Computed values

LaBS3 (space group Pna21); DFT (r2SCAN); reflectance at a wavelength of 58.4 nm from time-dependent density functional theory: 8.1 %; reflectance at a wavelength of 30.4 nm from time-dependent density functional theory: 0.62 %; absorption length at 58.4 nm (TDDFT): 11.5 nm; absorption length at 30.4 nm (TDDFT): 79.6 nm